compound  case  theory  remark  result
the gas-phase ligand exchange Ir(Me-amd)(CO)2 + Si2H6 → IrH(CO)2 + CH3NC(CH3)N(CH3)SiH2SiH3  Me-amd: N,N'-dimethylacetamidinate  PBE0-D3(BJ)//ωB97X-D3(BJ)  not checked against measurements  transition-state enthalpy at 298 K (relative to the separated reactants, singlet path, step 1 of 2) 27.0 kJ/mol
the reaction Ir(MeCp)(cod)* → Ir(cyclo[CCH2CH2CHCHCH2CH2CH])(MeCp)* + H* on Ir(100)  cod: 1,5-cyclooctadiene  harmonic transition-state theory on optB88-vdW//rev-vdW-DF2  the same calculation in rev-vdW-DF2 missed its lab check on barriers; an adsorbate's ring lies on the surface, and has nearly left its metal  log10 of the backward rate constant in s⁻¹ (300 °C, per site at unit coverages) -18.9